Crystal & System & Functional & Effective coordination number of C & Average bond length of C [angstrom] & Effective coordination number of Zr & Average bond length of Zr [angstrom] & Effective coordination number of O & Average bond length of O [angstrom] \\
\hline
polar orthorhombic ZrO$_2$ with C substituting for 6.25% of the cations & zero stress, one Zr$_{30}$C$_2$O$_{64}$ special quasirandom structure (SQS) & r2SCAN+rVV10 & 3.0 & 1.289 & 6.6 & 2.141 & 3.1 & 2.056 \\